First-principles data

When the (1 0 0) face of TiSi (space group Cmmm, orthorhombic) (9.0 Å film) is calculated with LDA, the density of states within about 0.2 eV of the Fermi energy is 0.825 states/eV per atom.